Computed values

formula; symmetry; functional; result
C₁₁H₁₄O₄; P2₁; r2SCAN+rVV10; "band gap pressure coefficient -45.7 meV/GPa; computed derivative of the band gap with respect to ln V 0.78 eV; computed hydrostatic deformation potential of the lowest direct gap (dE/d ln V) 0.62 eV; inverse volume compressibility 17.1 GPa"
C9H8Br2O3; P21; r2SCAN+rVV10; "band gap pressure coefficient -94.5 meV/GPa; computed derivative of the band gap with respect to ln V 1.50 eV; computed hydrostatic deformation potential of the lowest direct gap (dE/d ln V) 1.24 eV; inverse volume compressibility 15.9 GPa"
Y₂BiGaS₆; P2₁/m; r2SCAN+rVV10; "band gap pressure coefficient 1.8 meV/GPa; computed derivative of the band gap with respect to ln V -0.06 eV; computed hydrostatic deformation potential of the lowest direct gap (dE/d ln V) -0.80 eV; inverse volume compressibility 35.4 GPa"
HfTaN3; Pnma; r2SCAN; "band gap pressure coefficient -8.6 meV/GPa; computed derivative of the band gap with respect to ln V 2.34 eV; computed hydrostatic deformation potential of the lowest direct gap (dE/d ln V) 2.10 eV; inverse volume compressibility 273 GPa"
Sr7NbSi2N9; P21/m; r2SCAN; "band gap pressure coefficient -4.0 meV/GPa; computed derivative of the band gap with respect to ln V 0.37 eV; computed hydrostatic deformation potential of the lowest direct gap (dE/d ln V) 0.37 eV; inverse volume compressibility 91.4 GPa"
C₁₇H₁₄O₃; Cmc2₁; r2SCAN+rVV10; "band gap pressure coefficient -110 meV/GPa; computed derivative of the band gap with respect to ln V 1.31 eV; computed hydrostatic deformation potential of the lowest direct gap (dE/d ln V) 1.05 eV; inverse volume compressibility 11.9 GPa"
Ba₂V₂O₇; P1̄; r2SCAN; "band gap pressure coefficient 12.1 meV/GPa; computed derivative of the band gap with respect to ln V -0.54 eV; computed hydrostatic deformation potential of the lowest direct gap (dE/d ln V) -0.19 eV; inverse volume compressibility 44.6 GPa"
Te₃Cl₂; P2₁/c; r2SCAN+rVV10; "band gap pressure coefficient -66.1 meV/GPa; computed derivative of the band gap with respect to ln V 1.22 eV; computed hydrostatic deformation potential of the lowest direct gap (dE/d ln V) 1.26 eV; inverse volume compressibility 18.5 GPa"
ordered Ba₀.₅Ca₀.₅SnO₃; Pmn2₁; r2SCAN; "band gap pressure coefficient 64.0 meV/GPa; computed derivative of the band gap with respect to ln V -10.0 eV; computed hydrostatic deformation potential of the lowest direct gap (dE/d ln V) -10.2 eV; inverse volume compressibility 157 GPa"
Mg2GaCr3S8; R-3m; r2SCAN; "band gap pressure coefficient 4.1 meV/GPa; computed derivative of the band gap with respect to ln V -0.35 eV; computed hydrostatic deformation potential of the lowest direct gap (dE/d ln V) -0.59 eV; volume dependence of the magnetic moment, ∂ln m/∂ln V 0.37; inverse volume compressibility 86.6 GPa"
MoO₃; Pc; r2SCAN; "band gap pressure coefficient 35.3 meV/GPa; computed derivative of the band gap with respect to ln V -1.14 eV; computed hydrostatic deformation potential of the lowest direct gap (dE/d ln V) -1.26 eV; inverse volume compressibility 32.2 GPa"
ZnCN₃H₆I₃; P1; r2SCAN+rVV10; "band gap pressure coefficient 26.9 meV/GPa; computed derivative of the band gap with respect to ln V -0.32 eV; computed hydrostatic deformation potential of the lowest direct gap (dE/d ln V) -0.22 eV; inverse volume compressibility 11.9 GPa"